AuSiAsTe (space group I212121)
functional: r2SCAN+rVV10
cell volume per atom: 25.3 Å^3/atom

Sc2Ti2O5Se2 (space group I4/mmm)
functional: r2SCAN
density ρ: 4.14 g cm⁻³
decomposition energy (negative if stable): 72 meV/atom
cohesive energy of the solid: 6.27 eV atom⁻¹

Rb2Sr2Ir2O9 (space group P3)
functional: r2SCAN
density ρ: 5.99 g cm⁻³
decomposition energy (negative if stable): 31 meV/atom
cohesive energy of the solid: 4.65 eV atom⁻¹

KVO2 (space group Pbca)
functional: r2SCAN+U
remark: the magnetic order is undecided
largest atom-resolved magnetic moment: 1.49 Bohr magnetons
magnetization: 0.37 T

BaCo2O4 (space group Cmc21), transition: Néel
functional: r2SCAN+U fit to orders
T_N^MF (total-energy mapping): 1013 K
paramagnetic Curie temperature θ_p by total-energy mapping of magnetic orders: -1092 K
magnon band width W_mag (fit to spin configurations): 142 meV
spin-wave speed c from a spin model fitted to the energies of magnetic orderings: 32.6 km/s

Mn2Fe2CoAl2 (space group I4/mmm)
functional: r2SCAN
calculated electronic band gap: 0.00 eV

Li2MnO2 (space group P-3m1)
functional: DFT (HSE06)
HSE06 starting-point band gap for G0W0: 4.36 eV

FeO (space group I41/a)
functional: r2SCAN+U
transport spin polarization for the optimal current direction: 0.0 %
maximum altermagnetic spin splitting: 0.00 eV
average altermagnetic spin splitting: 0.000 eV
energy by which the lowest altermagnetic ordering is favored over its best non-AM competitor: -6.2 meV per magnetic atom

BiNbO4 (space group Cmc21)
functional: r2SCAN
density ρ: 7.28 g cm⁻³
decomposition energy (negative if stable): 25 meV/atom
cohesive energy of the solid: 5.63 eV atom⁻¹
lab value: BiNbO4 (phase not stated): density 7.297 g/cm³ (from XRD lattice parameters)

AgZnMo2F16 (space group I4/m)
functional: r2SCAN+U
largest atom-resolved magnetic moment: 0.46 Bohr magnetons
magnetization: 0.03 T
spin polarization ratio at the Fermi energy (absolute value): 100 %
E(lowest non-FM order) − E(FM): 24 meV per magnetic atom

Li2YCuAs2 (space group P3m1)
functional: PBE
ΔH_f: -0.88 eV atom⁻¹

CsAgS (space group Cmcm)
functional: HSE06
calculated electronic band gap: 2.95 eV

MnAu2O4 (space group I41/a)
functional: r2SCAN+U
magnetization M: 0.00 Bohr magnetons per atom

Zr2FeP2 (space group P63/mmc)
functional: r2SCAN
remark: the magnetic order is undecided
magnetization M: 0.34 Bohr magnetons per atom

Ba3BeMn2O6 (space group C2)
functional: r2SCAN
largest atom-resolved magnetic moment: 3.63 Bohr magnetons
magnetization: 0.00 T
E(lowest non-FM order) − E(FM): -81 meV per magnetic atom

Os3Sn7 (space group Im-3m)
functional: PBE
ΔH_f: 0.04 eV atom⁻¹